First-principles data

When the reaction C3H4F3S* + H* → CF3C2H4SH at a full inhibitor layer of CF3C2H4SH (bound by CF3C2H4SH + OH* → C3H4SF3* + H2O; 3.3 per nm²) on amorphous HfO2 with 6.7 OH per nm² (1.19 nm² cell) is calculated with transition-state theory on rev-vdW-DF2//r2SCAN+rVV10 (remark: r2SCAN+rVV10 missed its lab check on layers' densities and losses; one patch of a glass that a learned potential made), the Arrhenius activation energy for desorption of the gaseous product at 250 °C is 1.21 eV and the lg(k_des/s⁻¹) for gaseous product desorption, T = 250 °C is 6.7.